PBE0-D3(BJ) predicts that the gas-phase reaction [Zn(tBu)2]2 → 2 Zn(tBu)2 (remark: not checked against measurements; the dimer is a loose pair) has a ΔH_diss at 298 K of 34.9 kJ mol⁻¹ and a reaction entropy at 298 K and 1 bar of 205 J/(mol K). ωB97M(2)//PBE0-D3(BJ) predicts that the gas-phase reaction [Zn(OSiMe3)2]2 → 2 Zn(OSiMe3)2 (remark: not checked against measurements) has a ΔH_diss at 298 K of 164.6 kJ mol⁻¹.